First-principles data

crystal & space group & system & method & remark & result & experimental value \\
\hline
trigonal Al2SrC2 & P-3m1 & - & PET-OMat-S (machine-learned potential) & - & bulk modulus 106 GPa & - \\
Mg3Cu3S4Te2 & P3m1 & at 1 GPa & MS-PBEl & - & volume 22.4 Å³ per atom & - \\
tetragonal ordered Hf0.5Zr0.5O2 & P-4m2 & m/n superlattice, m = 1, n = 1 & LDA & - & static dielectric constant 42.4 & Hf0.5Zr0.5O2 (alloy, mixed orthorhombic/tetragonal): static permittivity = 36 (298 K, 10 nm ALD film, oxygen-rich (10 s ozone dose), 1 kHz, zero bias, small-signal capacitance) \\
tetragonal Al3CoMn2 & P4/mmm & - & GGA-PBEsol & - & bulk modulus 152 GPa & - \\
trigonal SnMg4SiO8 & P3m1 & - & TPSS & - & volume 11.5 Å³ per atom & - \\
1T-NbTe2 & P-3m1 & -1% uniaxial strain along [1-100] & r²SCAN+D3(BJ) & - & density of states within about 0.2 eV of the Fermi level 0.627 states/eV per atom; mean Fermi velocity 4.585 10⁵ m/s; energy relative to the unstrained cell 0.776 meV/atom; uniaxial stress, positive in tension -0.956 GPa & - \\
MgHgS2 & R3m & - & r²SCAN+rVV10 & - & mean electron effective mass 0.14 electron masses & - \\
wurtzite gallium(III) nitride & - & [11-20] axis strained uniaxially by +1.2% & Tersoff (force field) & - & energy relative to the unstrained cell 1.343 meV/atom; uniaxial stress, positive in tension 3.164 GPa & - \\
tetragonal Hg2BeMgS4 & I-42m & - & HISS & - & theoretical band gap 2.59 eV & - \\
tetragonal CdK2GeS4 & I-4 & - & AM05 & - & volume 27.5 Å³ per atom & - \\
monoclinic AgCsO2 & C2/c & - & GGA-PBEsol & doubtful & mean electron effective mass 2.18 electron masses & - \\
hexagonal Sc2PBi & P6_3/mmc & - & vdW-DF3-opt1 & - & volume 21.8 Å³ per atom & - \\
hexagonal MnSi2 (manganese disilicide) & P6_422 & - & GGA-PBEsol & - & lowest optical phonon at the zone centre (negative if imaginary) 105.2 cm⁻¹ & - \\
half-Heusler ZrIrAs & F-43m & - & r²SCAN & - & shear modulus (Hill average) 67.88 GPa; Young's modulus (Hill average) 179.8 GPa; elastic constant C11 246.7 GPa; elastic constant C12 132.8 GPa; elastic constant C44 76.34 GPa & - \\
monoclinic Ag2AuPt3Pd4La2 & Pm & - & HSE & - & density of states within about 0.4 eV of the Fermi level 0.499 states/eV per atom; energy of mixing from LaPd2Pt2Ag and LaPd2Au2Ag in the Imm2 structure 2.660 meV/atom & - \\
orthorhombic Zn3HgCdS5 & Imm2 & cell parameters taken from CdHgZn3Se5 & DD-RSH-CAM & - & theoretical smallest direct gap 2.108 eV & - \\